crystal	space group	case	functional	result
Au4Cu	I4/mmm, #139	(110) face, 8.1 Å film	r2SCAN+D4	density of states within about 0.2 eV of the Fermi level 0.299 states/eV per atom
eta-carbide-type Ti4Cu2O	-	-	PBEsol+DMFT	largest lasting moment of a d shell in the paramagnet 0.435 μB; largest instantaneous moment of a d shell 1.688 μB